Calculated properties

formula	space group	case	functional	ΔH_f [eV atom⁻¹]
tetragonal Ga2GeTe	P-4m2, tetragonal	-	r2SCAN+rVV10	-0.21
CaSn4Te5	I4/mmm	-	r2SCAN+rVV10	-0.61
CoNi7Si8	P-1	-	r²SCAN	-0.47
hexagonal Co8Al20O	P-6m2, hexagonal	without spin polarization	r²SCAN	-0.45